Simulation summary

Within r2SCAN, the (100) surface of Sc3AsTe (space group P21/m) (19.2 Å film) is found to have an average nearest-neighbor distance ⟨d_NN⟩ of 2.785 Å, a separation of the film's two opposite outermost atomic planes of 18.31 Å and a minimum interatomic distance of 2.672 Å.
The (010) surface of Ba2CN2Br2 (space group C2/m) (6.9 Å film) was studied in LDA, where its IP equals 4.7 eV.
Ag at the Bi position (AgBi) in MgBi2O6 (space group P4_2/mnm, no. 136) (1 out of 8) was studied in optB86b-vdW+U, where its theoretical energy gap between occupied and unoccupied states equals 0.000 eV.
SrIrIn4 (space group Pmma, no. 51) was studied in r2SCAN, where its lattice constant a equals 8.708 Å, its cell length b equals 4.352 Å and its c-axis length equals 7.691 Å.
Pt2Ni (space group I4/mmm, no. 139) was studied in N12, where its mean density of states in a window of roughly ±0.2 eV centred on E_F equals 1.388 states/eV per atom, its average band velocity magnitude at E_F equals 3.574 10⁵ m/s, its spin polarization around the Fermi energy equals -37.70 % and its maximum spin magnetic moment on a single atom equals 0.739 μ_B.
A neutral Cl vacancy in Rb2ThCl2I4 (space group C2/m) (36-atom cell) was studied in HSE06, where its theoretical largest energy gap near the Fermi level equals 3.459 eV, its theoretical energy gap between occupied and unoccupied states equals 0.649 eV, its total spin moment per cell equals 1 μ_B and its maximum spin magnetic moment on a single atom equals 0.402 μ_B.
Within SG4, Ca2Zn6Si3 (space group P31m, no. 157) is found to have a mean density of states in a window of roughly ±0.4 eV centred on E_F of 0.237 states/eV per atom.
IrCo6Ni5 (001) (space group Immm, no. 71) (slab thickness = 15.7 Å) was studied in PBEsol, where its WF equals 4.8 eV.
Within r2SCAN, HfIrGe (100) (space group Pnma, no. 62) (slab thickness = 9.7 Å) is found to have an average nearest-neighbor distance ⟨d_NN⟩ of 2.500 Å, a separation of the film's two opposite outermost atomic planes of 8.670 Å and a minimum interatomic distance of 2.396 Å.
Au substituting for Cd in Y2CdGe2 (space group P4/mbm) (1 in 6) was studied in PBEsol, where its ΔE_sub equals -0.3 eV.
CsClF2 (space group C2/m, no. 12) was studied in LDA, where its theoretical largest energy gap near the Fermi level equals 3.427 eV and its theoretical energy gap between occupied and unoccupied states equals 3.427 eV.
Within LDA, RhNi (100) (space group I4_1/amd, no. 141) (slab thickness = 9.0 Å) is found to have a mean density of states in a window of roughly ±0.2 eV centred on E_F of 1.899 states/eV per atom.
Within LDA, Ca2SnS2O2 (space group Pbam) (remark: doubtful: it includes the strain energy of another functional's geometry) is found to have a ΔH_mix relative to Ca2SnO4 (Pbam) and Ca2SnS4 (Pbam) of 207.3 meV per atom.
Within PBEsol, the (110) surface of V2MoCr (space group Fm-3m) (10.5 Å film) is found to have a mean density of states in a window of roughly ±0.2 eV centred on E_F of 1.003 states/eV per atom.
SrZn2P2 (100) (space group I4/mmm, no. 139) (slab thickness = 11.7 Å) was studied in HSE06, where its conduction band minimum below the vacuum level equals 3.3 eV.
Within r2SCAN, Co7Pt6 (space group R-3m, no. 166) is found to have a mean density of states in a window of roughly ±0.4 eV centred on E_F of 0.823 states/eV per atom, a spin polarization around the Fermi energy of -67.21 % and a maximum spin magnetic moment on a single atom of 2.139 μ_B.
TeAsI (space group P21/m) was studied in LDA, where its hole conductivity effective mass (directional harmonic mean) equals 0.570 m_0.
BiSb7 (space group R3m) was studied in PET-OMAD-S (machine-learned potential), where its incompressibility equals 41 GPa.
Within HSE06, Tl4InBr5 (100) (space group I4/m, no. 87) (slab thickness = 10.3 Å) is found to have an average nearest-neighbor distance ⟨d_NN⟩ of 3.162 Å, a separation of the film's two opposite outermost atomic planes of 9.458 Å and a minimum interatomic distance of 3.124 Å.
Within HSEsol, Zr5Cu2Al (space group I4/mmm, no. 139) is found to have a mean density of states in a window of roughly ±0.2 eV centred on E_F of 0.651 states/eV per atom.
Within optB88-vdW, the (001) surface of Sc2SbSe (space group Pnma) (6.7 Å film) (remark: doubtful: it includes the strain energy of another functional's geometry) is found to have a surface energy per unit area of 1.4 J m-2.
CoRhF6 (space group R-3, no. 148) was studied in HSE06, where its maximum spin magnetic moment on a single atom equals 2.784 μ_B.
Cu at the Zn position (CuZn) in Ba2ZnSi3 (space group Fmmm, no. 69) (1 out of 4) was studied in r2SCAN, where its ΔE_sub equals -0.1 eV.
LaPt2PdSi2 (11-20) (space group P-3m1, no. 164) (slab thickness = 10.5 Å) was studied in PBEsol, where its WF equals 4.3 eV.
Within PBEsol, La2AgCu (010) (space group Pmn2_1, no. 31) (slab thickness = 15.0 Å) is found to have a WF of 2.6 eV.
FeRuGa (space group Pm, no. 6) was studied in r2SCAN, where its net magnetic moment μ equals 1.3 μ_B/atom.
A neutral Co monovacancy (VCo) (site 1 of 3) in NbCoAl (space group Amm2, no. 38) (36-atom supercell, referenced to the pure elements) was studied in r2SCAN, where its defect formation enthalpy ΔH_f equals 2.2 eV.
Tl2CrFCl3 (space group Immm) was studied in r2SCAN, where its net magnetic moment μ equals 0.6 μ_B/atom.
A (100) slab of Ta3V2C5 (thickness ≈ 9 Å, indexed as {211} in the underlying cubic cell, Nb substituted for the outermost Ta) was studied in PBEsol, where its WF equals 4.0 eV.
PtCu6 (space group R-3, no. 148) was studied in MEAM (force field), where its Hill shear modulus equals 46.46 GPa, its Hill-averaged Young's modulus equals 126.5 GPa, its elastic constant C11 equals 232.5 GPa, its elastic constant C12 equals 119.6 GPa, its elastic constant C13 equals 103.4 GPa and its elastic constant C33 equals 249.3 GPa.
Within GW (G0W0@r2SCAN), Y2GeO5 (space group C2/c) is found to have a theoretical largest energy gap near the Fermi level of 6.091 eV and a theoretical energy gap between occupied and unoccupied states of 6.091 eV.
Rb4KF5 (100) (space group I4/mmm, no. 139) (slab thickness = 5.9 Å) was studied in HSE06, where its IP equals 6.6 eV.